crystal  case  theory  remark  result
bare (111) face of copper  reaction [C4H10O3Si]H* + RuO4 → [C4H10O3Si]ORuO2(OH)* at a full inhibitor layer of butyltrihydroxysilane (bound by Si(nBu)(OH)3 → SiC4H11O3* + ½ H2; 5.4 per nm²), 1.48 nm² supercell  optB88-vdW//r2SCAN+rVV10  not checked against measurements; the reference layer relaxed to a lower form  transition-state energy (relative to the separated reactants) 0.81 eV; activation barrier (from the adsorbed state) 1.31 eV; reaction energy (from the separated reactants to the adsorbed products) -0.75 eV
a-HfO2 slab with 6.7 surface OH per nm²  reaction O-H* + HfCl4 → O-HfCl3* + HCl at a full inhibitor layer of methanethiol (bound by MeSH + OH* → CH3S* + H2O; 3.3 per nm²), less one molecule per cell,, 1.19 nm² supercell  HSE06-D3(BJ)//r2SCAN+rVV10  not checked against measurements; from a constrained structure, not a true saddle; one patch of a glass that a learned potential made  transition-state energy (relative to the separated reactants) -0.82 eV; shift of the transition-state energy by the inhibitor (inhibited less uninhibited surface, each at its best site) 0.95 eV
bare Ru(0001)  reaction CCTBA → Co2(CO)5(C6H10)* + CO* (CCTBA = dicobalt hexacarbonyl tert-butylacetylene) at a full inhibitor layer of butanethiol (bound by BuSH → C4H9S* + ½ H2; 5.7 per nm²), 1.57 nm² cell  r2SCAN+rVV10  not checked against measurements; a surface atom is drawn up, over an unknown barrier; from a constrained structure, not a true saddle; the inhibitors move aside, over an unknown barrier  transition-state energy (relative to the separated reactants) 4.88 eV; activation barrier (from the adsorbed state) 5.55 eV; shift of the transition-state energy by the inhibitor (inhibited less uninhibited surface, each at its best site) 11.77 eV
SiO2 (amorphous, dried, strained exposed Si, 1.4 free OH/nm²)  reaction Ru(EtCp)2 → RuC14H17* + H* (Ru(EtCp)2 = bis(ethylcyclopentadienyl)ruthenium) at a full inhibitor layer of (dimethylamino)trimethylsilane (bound by SiMe3(NMe2) → SiC3H9* + C2H6N*; 0.7 per nm²), 1.45 nm² supercell  optB88-vdW//r2SCAN+rVV10  not checked against measurements; an unconfirmed saddle; one patch of a glass that a learned potential made; the slab has a lower form  transition-state energy (relative to the separated reactants) 0.80 eV; activation barrier (from the adsorbed state) 2.15 eV
bare (110) face of tungsten  reaction Hf(OiPr)4 → Hf(OiPr)3* + OiPr* (Hf(OiPr)4 = tetraisopropoxohafnium) at a full inhibitor layer of aniline (bound by aniline → C6H6N* + ½ H2; 2.7 per nm²), less one molecule per cell,, 1.48 nm² supercell  optB88-vdW//r2SCAN+rVV10  not checked against measurements; a lower path may exist; an unconfirmed saddle  transition-state energy (relative to the separated reactants) -1.28 eV; activation barrier (from the adsorbed state) 0.10 eV; shift of the transition-state energy by the inhibitor (inhibited less uninhibited surface, each at its best site) 1.78 eV